Calculations on Pb2ZrTiO6 (PZT 50/50) [Pmm2] with MACE-MPA-0 (machine-learned potential) (remark: doubtful: it relaxed to a cell whose proportions differ from the given one's by over 8%) yield a formation energy of -2.5 eV per atom.
With DFT (PBE), we obtain for HfZrO4 [Cmmm] (+4.5% shear strain between [100] and [010]) a mean distance to the nearest neighbour of 2.101 Å, a shortest distance from Hf to its first shell of neighbours of 2.097 Å and a longest distance from Hf to its first shell of neighbours of 2.100 Å.